When fluorite-type BaCl2 ([001] axis strained uniaxially by -1.5%) is calculated with PET-MAD-S 1.6 (machine-learned potential), the strain energy is 0.929 meV/atom and the longitudinal stress in uniaxial tension (+) or compression (−) is -0.619 GPa.

We ran optB86b-vdW on MoSeTe [R3m] (+2.4% biaxial strain in the (0001) plane, other dimensions held) and found that its strain energy is 14.42 meV/atom and its average of the two in-plane principal stresses (tension taken as positive) is 4.063 GPa.

When a sheet of Ge2SSe (+2% biaxial strain in its plane) is calculated with DFT (PBEsol), the strain energy is 5.485 meV/atom and the mean normal membrane stress (tension positive) is 1.217 N/m.

When Pb3STe2 [I4/mmm] (ε = +2.4% along [001], all other strain components zero) is calculated with PET-MAD-S 1.6 (machine-learned potential), the strain energy is 5.309 meV/atom and the longitudinal stress in uniaxial tension (+) or compression (−) is 2.060 GPa.

When LiBO2 [I-42d] (-1.5% uniaxial strain along [001]) is calculated with DFT (PBEsol), the strain energy is 0.737 meV/atom and the longitudinal stress in uniaxial tension (+) or compression (−) is -2.013 GPa.

When CrMo6N8W [Pm] (-2% (001) biaxial strain) is calculated with PET-OMat-S (machine-learned potential), the strain energy is 17.62 meV/atom and the average of the two in-plane principal stresses (tension taken as positive) is -14.86 GPa.

We ran r²SCAN+D3(BJ) on β-GaS (+3% (0001) biaxial strain) and found that its strain energy is 16.98 meV/atom and its average of the two in-plane principal stresses (tension taken as positive) is 4.000 GPa.

When ordered TiSe0.5S0.5 [Pmm2] (+1.2% (010) biaxial strain) is calculated with DFT (PBE), the strain energy is 3.828 meV/atom and the average of the two in-plane principal stresses (tension taken as positive) is 3.132 GPa.

When GeO8Zr3 [I-42m] (+0.8% (001) biaxial strain) is calculated with PET-OMat-S (machine-learned potential), the strain energy is 1.996 meV/atom and the average of the two in-plane principal stresses (tension taken as positive) is 3.544 GPa.

When S8Sn3Zr [C2/m] ([010] axis strained uniaxially by +0.5%) is calculated with PBE+D3(BJ), the strain energy is 0.201 meV/atom and the longitudinal stress in uniaxial tension (+) or compression (−) is 0.603 GPa.

We ran GFN1-xTB (tight binding) on ordered Si0.5Ge0.5 [P3m1] (-0.8% (0001) biaxial strain) and found that its strain energy is 1.568 meV/atom and its average of the two in-plane principal stresses (tension taken as positive) is -1.366 GPa.

We ran GFN1-xTB (tight binding) on Al3As6BGa2 [P3m1] (strained +2.25% in shear between [11-20] and [1-100]) and found that its strain energy is 0.913 meV/atom and its stress in shear is 0.647 GPa.

When Ga3PSb2 [Imm2] (-3.6% (010) biaxial strain) is calculated with MACE-MPA-0 (machine-learned potential), the strain energy is 25.21 meV/atom and the average of the two in-plane principal stresses (tension taken as positive) is -4.378 GPa.

When O5SbTa [P2/m] (+2.4% (001) biaxial strain) is calculated with PET-MAD-S 1.6 (machine-learned potential), the strain energy is 20.80 meV/atom and the average of the two in-plane principal stresses (tension taken as positive) is 11.06 GPa.

We ran rigid-ion Morse (force field) on ordered Zr0.5Ti0.5O2 [I-4m2] ([001] axis strained uniaxially by +3%) and found that its strain energy is 6.455 meV/atom and its longitudinal stress in uniaxial tension (+) or compression (−) is 5.261 GPa.

We ran DFT (PBEsol) on t-Te (ε = +2.25% along [1-100], all other strain components zero) and found that its strain energy is 2.372 meV/atom and its longitudinal stress in uniaxial tension (+) or compression (−) is 1.036 GPa.

When an atomically thin sheet of Bi3SbTe6 (+2.4% uniaxial strain along the shortest lattice vector, other dimensions fixed) is calculated with DFT (PBE), the strain energy is 3.006 meV/atom and the in-plane uniaxial stress (+ tensile, − compressive) is 1.246 N/m.

When Ta3SiC4 [P-43m] (+0.75% shear strain between [001] and [110]) is calculated with PET-OMAD-S (machine-learned potential), the strain energy is 0.132 meV/atom and the stress in shear is 0.535 GPa.

We ran PBE+D3 on BiS2 [C2/m] (-2% biaxial strain in the (001) plane) and found that its strain energy is 7.289 meV/atom and its average of the two in-plane principal stresses (tension taken as positive) is -2.410 GPa.

We ran CHGNet 0.3.0 (machine-learned potential) on FeNiO2 [C2/m] ([010] axis strained uniaxially by -0.75%) (remark: doubtful: it relaxed to a cell whose proportions differ from the given one's by over 8%) and found that its strain energy is 0.206 meV/atom and its longitudinal stress in uniaxial tension (+) or compression (−) is -0.766 GPa.

We ran PET-MAD-S 1.6 (machine-learned potential) on CuGe2N3 [Cmc21] (-2.4% biaxial strain in the (001) plane, other dimensions held) and found that its strain energy is 18.27 meV/atom and its average of the two in-plane principal stresses (tension taken as positive) is -11.49 GPa.

We ran DFT (PBE) on In2N5Sc2Y [R-3m] (-0.5% (0001) biaxial strain) and found that its strain energy is 0.782 meV/atom and its average of the two in-plane principal stresses (tension taken as positive) is -2.045 GPa.

We ran MACE-MPA-0 (machine-learned potential) on PtPdNi2Ge4 [Pm] (+0.75% biaxial strain in the (001) plane) and found that its strain energy is 0.887 meV/atom and its average of the two in-plane principal stresses (tension taken as positive) is 1.230 GPa.

When Mg6S4SeTe [P3] ((0001) biaxial strain, ε_∥ = -3.6%, ε_⊥ = 0) is calculated with PET-OMat-S (machine-learned potential), the strain energy is 24.88 meV/atom and the average of the two in-plane principal stresses (tension taken as positive) is -4.691 GPa.